Simulation summary

LaPaO4 (space group P4/mmm), temperature: 300 by r2SCAN → c-axis lattice thermal conductivity at 300 K from the Boltzmann transport equation with r2SCAN 3.60 W/m·K
WReS3Br (space group P-1) by r2SCAN+rVV10 → volumetric mass density 7.67 g/cm3, decomposition energy (negative if stable) 133 meV per atom, energy of cohesion 5.09 eV per atom, DOS at EF 0.15 per eV per atom
K2Ti4O9 (space group C2/m), temperature: 300 by Boltzmann equation in r2SCAN+U → r2SCAN+U direction-averaged lattice thermal conductivity κL at 300 K 2.45 W/m·K, lowest directional κL at 300 K (r2SCAN+U, phonon BTE) 1.14 W/m·K, ratio of maximum to minimum directional lattice thermal conductivity at 300 K from the Boltzmann transport equation with r2SCAN+U 3.52, average frequency-normalised phonon broadening at 300 K from r2SCAN+U Boltzmann transport calculations 2.80 %, wave-like tunneling fraction of the lattice thermal conductivity at 300 K from the Boltzmann transport equation with r2SCAN+U 24.00 %
Mg8ZnV6O24 (space group I-4) by HSE06 → formation enthalpy -2.60 eV per atom
TiWO5 (space group P4/n) by r2SCAN+U → ε_inf 4.81, frequency of the softest optical mode at the Brillouin-zone center 75 1/cm, max. Gamma-point phonon frequency (incl. LO/TO splitting) 1021 1/cm, lowest IR-active phonon frequency 217 1/cm, birefringence Δn at zero frequency 2.58
Pr2CuSn4 (space group Pnma) by r2SCAN → cell volume per atom 25.9 Å^3/atom
Ti6NbVCN7 (space group R3m) by r2SCAN → formation enthalpy -1.67 eV per atom
CaBeP2 (space group Pnma) by r2SCAN → volumetric mass density 2.69 g/cm3, decomposition energy (negative if stable) 50 meV per atom, energy of cohesion 4.02 eV per atom, DOS at EF 0.01 per eV per atom